formula & symmetry & method & remark & E$_{form}$ [eV per atom] \\
\hline
tetragonal La$_{2}$OS$_{2}$ & P4/nmm & rev-vdW-DF2 & doubtful: it includes the strain energy of another functional's geometry & -2.78 \\
tetragonal Y$_{4}$Co$_{3}$Pt intermetallic & P4/mmm & DFT-PBEsol & - & -0.34 \\